Computed values

Within transition-state theory with Eckart tunneling on PBE0-D3(BJ)//ωB97X-D3(BJ), the gas-phase reaction Mo(CO)5 + SiF(OH)(OSiH3)2 → MoH(OSiF(OSiH3)2)(CO)5 (second reactant: a molecular model of a silanol beside a fluoride; surface modeled: silica) (remark: not checked against measurements) is found to have a log₁₀[k_∞(100 °C)/(cm³ molec⁻¹ s⁻¹)] of -26.6, a log₁₀[k_∞(200 °C)/(cm³ molec⁻¹ s⁻¹)] of -24.6, a log₁₀[k_∞(300 °C)/(cm³ molec⁻¹ s⁻¹)] of -23.2 and a log₁₀[k_∞(400 °C)/(cm³ molec⁻¹ s⁻¹)] of -22.2.
Within r²SCAN with HSE06 band edges, Sc on Hf's site in HfZrO4 [Cmmm] (in the growth that favours it most, with chemical potentials relative to the elements of -8.01 eV for Sc and -9.21 eV for Hf) (remark: the host itself is unstable; the chemical potentials are unsure; not checked against measurements) is found to have a formation energy at the VBM for charge state +1 of 1.72 eV, a formation energy at the VBM for charge state -1 of 2.29 eV and a formation energy (E_F = E_g/2) of -0.36 eV.
A periodically ordered alloy containing 1 Ga_Al per 8 Al lattice sites in AlN [P6₃mc, #186] (wurtzite structure, neutral Al7GaN8 cell of symmetry P3m1, in shear on (10-10) along [-12-10], other stresses relaxed) was studied in r²SCAN, where its shear force per unit deformed area at 21% shear strain equals 19.9 GPa, its shear force per unit deformed area at 24.5% shear strain equals 20.2 GPa, its shear force per unit deformed area at 26.2% shear strain equals 19.8 GPa and its shear force per unit deformed area at 28% shear strain equals 18.9 GPa.
Within r²SCAN with HSE06 band edges, an interstitial zinc atom (Znᵢ) in cubic Y₂O₃ [Ia-3, #206] (remark: a lower state may be missing; a charge may not be stable; the host's gap may be too narrow) is found to have a (0/-) CTL above the VBM of 4.92 eV and a (0/-) CTL below the CBM of 0.73 eV.
w-GaN:Y with Y at 50% of cation sites (stress-free, one quasi-random Ga24Y24N48 cell) was studied in r²SCAN+rVV10, where its average AIM (Bader) charge of Ga equals 1.59 e, its average AIM (Bader) charge of Y equals 1.98 e and its average AIM (Bader) charge of N equals -1.78 e.
Within PBEsol, polar Pca2₁ ZrO₂ containing Ca on 3.12% of cation sites together with compensating O-site vacancies on 1.56% of O sites ((111) film at -2% biaxial strain, one quasi-random Zr31CaO63 cell, uniform polarization reversal with oxygen crossing the cation planes, through Pbcm) (remark: not checked against measurements) is found to have a switching barrier E_b of 123.8 meV per formula unit, an energy of the switched state relative to the initial state, with the dopant sites unchanged of 0.4 meV per formula unit and a ferroelectric polarization P_s along c, half of the total reversal 2P_s of 63.9 μC/cm2.
Within ωB97M-V//ωB97X-D3(BJ), the gas-phase dissociation GaH3(NMe3)⁻ (in loosely held pieces) → GaH3⁻ + NMe3 (remark: not checked against measurements; the ion is at best metastable; a dipole-bound anion wouldn't show in this basis) is found to have a 0 K dissociation energy of 0.17 eV.
Within rev-vdW-DF2, surface decomposition of Ru(CH₃CH)* to Ru* + CH₃CH* over Ru(10-15) (remark: this method puts whole depositions too far uphill) is found to have a reaction energy for separately adsorbed reactants and products of 0.14 eV.
Within ωB97M-V//ωB97X-D3(BJ), the gas-phase dissociative ionization e⁻ + BMe(NH3) → B(NH3) + CH3⁺ + 2 e⁻ (remark: not checked against measurements) is found to have a thermodynamic threshold energy at 0 K of 13.55 eV.
Si-terminated IrSi(011) with one Ir atom 0.8 Å below the surface replaced by Ru (axes b < a < c) was studied in RPBE on rescaled rev-vdW-DF2 geometries (remark: the same calculation in rev-vdW-DF2 missed its lab check on pure metals), where its substitutional energy of Ru at the Ir site (μ_Ru and μ_Ir from the pure solids) equals 0.47 eV and its segregation energy relative to the equivalent site 3.5 Å below the surface (negative if this site is favored) equals 0.10 eV.
Within r²SCAN-D4/SMD//B3LYP-D4 with 12 explicit outer waters, the conversion of [Cd(H₂O)₇]²⁺ to dissolved [Cd(C₆H₄O₂)(H₂O)₃] in water with uptake of one C₆H₄O₂²⁻ and loss of 4 H₂O (ligand, in any protonation state: catecholate) (remark: the same calculation in ωB97M-V/SMD missed its lab check; the method's mean absolute error on like measurements is 1.9 log units) is found to have a log₁₀ K_bind (25 °C) of 10.7.
Within ωB97X-D3(BJ), gaseous Nb(NMe2) (name: (dimethylamido)niobium) is found to have a zero-point vibrational energy (ZPVE) of 2.217 eV.
Within B2GP-PLYP-D3(BJ)//ωB97X-D3(BJ), cleavage of the ZnCl–NSi₂H₆ bond in gas-phase ZnCl(NSi₂H₆) (remark: not checked against measurements) is found to have a dissociation energy at 0 K of 3.95 eV.
The reaction Br* + H* → HBr(g) (recombinative desorption) at two bonded surface atoms (Si-Br and Si-H) on otherwise H-terminated Si(110) (1.25 nm² cell) was studied in HSE06-D3(BJ)//r²SCAN+rVV10 with a CCSD(T) cluster correction (remark: r2SCAN+rVV10 missed its lab check on barriers; the saddle may be that of another motion), where its activation energy equals 3.01 eV, its reverse reaction barrier relative to the adsorbed product state equals 0.01 eV and its overall barrier height, largest energy difference between any state and a later, higher one, counting desorption equals 3.17 eV.
gaseous CoO(OH)⁺ (quartet, cation of: hydroxooxocobalt) was studied in ωB97X-D3(BJ) (remark: a ground state's spin is unsure), where its zero-point vibrational energy (ZPVE) equals 0.382 eV, its lowest harmonic wavenumber ν̃_min equals 18 cm^-1 and its maximum harmonic wavenumber ν̃_max equals 3815 cm^-1.
PtAl2 [Fm-3m] (0.2 at.% excess Pt) was studied in r²SCAN + transition-state theory with r²SCAN vibrations (remark: this method missed its lab check on diffusion in compounds; a lower path may exist), where its activation energy for net-transport (not tracer) diffusion of Al at 300 °C equals 2.17 eV, its log₁₀ of the Al diffusivity for net mass transport (not the tracer diffusivity) in cm²/s at 100 °C equals -29.9, its log₁₀ of the Al diffusivity for net mass transport (not the tracer diffusivity) in cm²/s at 300 °C equals -19.7, its log₁₀ of the Al diffusivity for net mass transport (not the tracer diffusivity) in cm²/s at 400 °C equals -16.8, its pre-exponential factor of the net-transport (not tracer) diffusion coefficient of Al equals 0.3 cm²/s and its ΔV* for Al diffusion (net transport, not tracer) equals -0.82 atomic volumes.
The growth-type intrinsic stacking fault (I1) on (0001) in Re [P6₃/mmc, #194] (under 3% compressive strain along the plane's normal, counting the work against that constant stress) was studied in r²SCAN (remark: rough), where its excess volume per unit fault area, ΔV/A equals 0.00 Å.
Within rev-vdW-DF2//r²SCAN+rVV10, the reaction CH3(g) + H* → CH4(g) (abstraction by a radical) at a surface N adatom on H-terminated GaN(0001)-(2×2) with N adatoms (1.05 nm² cell) (remark: r2SCAN+rVV10 missed its lab check on barriers; a higher saddle may lie on the way; an electron probably moves on adsorption; the barrier may be largely the molecule's release from another site; the surface has already gained unpaired spins) is found to have a ΔE‡ (from the adsorbed state) of 1.08 eV.
Within ωB97M-V//PBE0-D3(BJ), the gas-phase reaction Al(CH3CH(CH2)CH3)2Cl → Al(CH3CH(CH2)CH3)(CH3)Cl + CH3CHCH2 (remark: this method missed its lab check on main-group barriers) is found to have an activation enthalpy ΔH‡ at 298 K, one step of 149.1 kJ/mol.
An O atom (bonded to 1 In and 2 Ga; 3.96 Å from the defect) at an O vacancy holding one H (charge +1; as H on metal; the missing O was bonded to 1 In, 1 Ga and 1 Zn; nearest metals Zn at 1.8 Å, In at 2.0 Å, Ga at 2.8 Å, Zn at 3.0 Å and Zn at 3.3 Å) in a-InGaZnO₄ at a low density of 5.24 g/cm³ was studied in LAK on r²SCAN geometries (remark: such values missed their lab check; a learned potential made the glass; the structure isn't a minimum in HSE06), where its ¹⁷O quadrupole coupling constant (C_Q) equals 5.46 MHz.
The recoil ejection of SiF from the surface of β-Si3N4(0001) with 6.0 F and 6.0 NH per nm² (kick 25° from the outward normal at a random open azimuth to the group SiF as a whole, which has 3 Si-N bonds to the surface and whose Si lies 1.28 Å below the highest atom, 1.50 nm² cell at 0 K) was studied in r²SCAN (remark: not checked against measurements), where its neutral SiF removal energy at frozen geometry equals 13.22 eV.
the AlH₂(acac) adsorbate on Rh(111) (acac: acetylacetonate) was studied in rev-vdW-DF2 (remark: some starts fell apart, so it may be short-lived), where its length of the Al–C bond in the adsorbed state equals 2.37 Å, its length of the Al–O bond in the adsorbed state equals 1.73 Å and its longest Al–H bond in the adsorbed species equals 1.91 Å.
Carbon on the oxygen site (CO) in low quartz (SiO₂) (charge -2) was studied in r²SCAN (remark: such values missed their lab check), where its mean initial-state O 1s binding energy shift of 2 atoms at 1.7 Å from the defect centre, relative to the pristine crystal equals -2.16 eV, its initial-state O 1s core-level binding energy shift relative to the pristine crystal for an atom 1.8 Å from the defect center equals -2.01 eV, its initial-state O 1s core-level binding energy shift relative to the pristine crystal for an atom 3.2 Å from the defect center equals -1.91 eV, its oxygen 1s initial-state core-level shift (CLS) in binding energy with respect to the pristine crystal, for the one atom with the lower value among 2 inequivalent types 3.3 Å from the center of the defect equals -5.12 eV, its O 1s BE(defective) − BE(pristine), initial state only, single atom, higher-valued of 2 kinds of site at 3.3 Å from the defect centre equals -1.80 eV and its initial-state O 1s core-level binding energy shift relative to the pristine crystal for an atom 3.7 Å from the defect center equals -1.78 eV.
An O atom (bonded to 2 Hf at 1.99 to 2.12 Å and 1 Ru at 2.30 Å; 1.9 Å into the amorphous HfO2 from the electrode's outer plane) in a stack of amorphous HfO₂ sandwiched between two Ru(0001) electrodes was studied in r²SCAN (remark: one small model of the interface; the stack has a lower, rebuilt form), where its topological (Bader) charge of O in the ground state equals -1.25 e and its screening charge (electrons gained) on the core-hole atom in bands within roughly 1 eV of E_F equals -0.01.
Ruddlesden-Popper Ca4Ti3O10 (stress-free, space group P21/c, the ideal Ruddlesden-Popper cell's axes a ≤ b, single domain at 0 K and fixed strain) was studied in LDA (remark: the same calculation in r2SCAN+rVV10 missed its lab check; the Ruddlesden-Popper cell can't hold tilts that may lower it), where its smallest principal component of the static permittivity tensor equals 31.1, its middle eigenvalue of the static dielectric tensor equals 99.6 and its highest principal value of the static permittivity tensor equals 113.
an adlayer of atomic C on Si-terminated Mo5Si3(110) (1.01 nm² cell) was studied in rev-vdW-DF2 (remark: the surface itself rearranges), where its surface work function at 8.0 adsorbates/nm² equals 5.01 eV, its adsorbate Bader charge, averaged over the adlayer, at 8.0 adsorbates/nm² equals -1.93 e, its surface work function at 9.9 adsorbates/nm² equals 4.88 eV, its adsorbate Bader charge, averaged over the adlayer, at 9.9 adsorbates/nm² equals -1.92 e, its surface work function at 11.9 adsorbates/nm² equals 5.41 eV and its adsorbate Bader charge, averaged over the adlayer, at 11.9 adsorbates/nm² equals -1.77 e.
Within ωB97M(2)//PBE0-D3(BJ), the gas-phase reaction SiH3OCH(CH3)2 → SiHOCH(CH3)2 + H2 (remark: not checked against measurements) is found to have a 298 K enthalpy of reaction of 176.0 kJ/mol.
The reaction HfCl4 → HfCl3* + Cl* (dissociative adsorption) on bare InAs(110) facet (1.57 nm² cell) was studied in HSE06-D3(BJ)//r²SCAN+rVV10 (remark: r2SCAN+rVV10 missed its lab check on barriers), where its ΔE‡ (from the adsorbed state) equals 0.50 eV, its E_TS relative to separated reactants equals -1.04 eV, its ΔE‡_rev equals 0.13 eV and its overall barrier height, largest energy difference between any state and a later, higher one equals 0.50 eV.
Within optB88-vdW//r²SCAN+rVV10, HfCl4 adsorbed on a full inhibitor layer of trimethylamine (bound by NMe3 → C3H8N* + ½ H2; 3.4 per nm²), less one molecule per cell, on pristine W(110) (1.48 nm² cell) (remark: not checked against measurements) is found to have an E_ads of the molecule (negative = bound) of -0.66 eV.
An O atom (bonded to 2 Ga and 1 Zn; to 1 In, 2 Ga and 1 Zn without the defect; 3.10 Å from the defect) at interstitial H (charge -1; as a hydroxyl; nearest metals Ga at 2.4 Å, Zn at 2.5 Å, In at 3.1 Å, Ga at 3.4 Å and Zn at 3.7 Å) in amorphous 1:3:2 indium-gallium-zinc oxide was studied in LAK on r²SCAN geometries (remark: such values missed their lab check; a learned potential made the glass; it may ionize in a larger cell; metals trap two of the electrons, and in HSE06 such forms are almost never as stable as charge +1), where its ¹⁷O quadrupole coupling constant (C_Q) equals -5.31 MHz.
Within HSE06, the F-decorated Ge dangling-bond defect (two Ge-Ge back bonds, one Ge-O back bond) close to the Ge(001)-Al₂O₃ interface (0.2 Å into the Ge from interface 2, the lower (001) face of Ge against Al2O3) (remark: one site in one model; shallow levels aren't counted; a lower structure may be missing) is found to have an equilibrium charge state for any Fermi level position in the Ge gap of 0.00 e.
Within PBE0-D3(BJ)//ωB97X-D3(BJ), the gas-phase dipolar dissociation e⁻ + BCl(OH₂) → BCl⁻ + H₂O⁺ + e⁻ (remark: not checked against measurements) is found to have a thermodynamic threshold energy at 0 K of 12.42 eV.